Calculated properties

compound & case & method & remark & result \\
\hline
aqueous species Cr(H$_{2}$O)$_{6}$²⁺ & spin quintet, in an octahedral ligand field & ωB97M-V/SMD//B3LYP-D4 with no outer waters & - & HOMO level -8.151 eV; E$_{LUMO}$ (possibly a diffuse state) 0.286 eV; solvation free energy (continuum model) -889.1 kJ mol⁻¹; molecular dipole moment referenced to the center of mass 3.46 D \\
bare Ru(0001) & reaction Ru(C6H6)(chd) → C12H13Ru* + H* (by C-H scission; Ru(C6H6)(chd) = (benzene)(1,3-cyclohexadiene)ruthenium) at a full inhibitor layer of butanethiol (bound by BuSH → C4H9S* + ½ H2; 5.7 per nm²), less one molecule per cell,, 1.57 nm² cell & r2SCAN+rVV10 & an unconfirmed saddle & Bader charge of the reacting Ru atom at the transition state 0.19 e; Bader charge of the reacting C atom at the transition state -0.28 e; Bader charge of the reacting H atom at the transition state 0.04 e \\